Simulation summary

We ran r²SCAN on wurtzite MgSe (space group #186) and found that its energy relative to the NiAs type structure is -25.89 meV/atom.